Calculated properties

amorphous HfO2 with 6.7 OH/nm², inhibitor layer of (3-aminopropyl)triethoxysilane (bound by APTES + H* → SiC7H18NO2* + C2H6O), 1.19 nm² supercell | r²SCAN+rVV10 (remark: this method missed its lab check on layers' densities and losses; one patch of a glass that a learned potential made) | reaction energy per molecule for raising the grafting density from 0 to 0.8 nm⁻²: -1.89 eV